formula & system & functional & remark & Arrhenius activation energy of the reaction from the adsorbed state (250 °C) [eV] & log10 of the prefactor of the reaction from the adsorbed state in s⁻¹ (250 °C) & log10 of the rate constant of the reaction from the adsorbed state in s⁻¹ (250 °C) & log10 of the forward rate per site in s⁻¹, ignoring the reverse reaction (250 °C) \\
\hline
amorphous SiO2 with 4.1 OH per nm², carrying the product of O-H* + MoCp2H2 → O-MoH(C5H5)2* + H2 & reaction MoH(C5H5)2* + H2 → MoH2(C5H5)2* + H* (with that H on an atom that held the fragment), 1.45 nm² slab cell, gas phase at 10 Pa & transition-state theory on r²SCAN+rVV10 & not checked against measurements; an approximate top, which may be no true saddle; one patch of a glass that a learned potential made; the precursor's own reaction is doubtful; the slab has a lower form & 1.22 & 11.6 & -0.1 & -7.6 \\